Computed values

We ran r2SCAN+rVV10 on the reaction Cl* + H* → HCl(g) (recombinative desorption) at two bonded surface atoms (Ga-Cl and As-H) on otherwise clean GaAs(110) surface (lateral cell area of 1.35 nm²) and found that its d(Cl–H) at the TS (bond formed) is 1.65 Å, its d(As–H) at the TS (bond cleaved) is 1.75 Å, its d(Ga–Cl) at the TS (bond cleaved) is 2.43 Å and its lower limit of the transition-state imaginary frequency is 742 cm-1.

We ran r2SCAN+rVV10 on the reaction Cl* + H* → HCl(g) (recombinative desorption) at two bonded surface atoms (Ga-Cl and N-H) on otherwise clean GaN(11-20) (1.14 nm² cell) (remark: other bonds change too; the saddle covers only part of the step) and found that its d(Cl–H) at the TS (bond formed) is 1.31 Å, its d(N–H) at the TS (bond cleaved) is 2.22 Å, its d(Ga–Cl) at the TS (bond cleaved) is 2.63 Å and its lower limit of the transition-state imaginary frequency is 47 cm-1.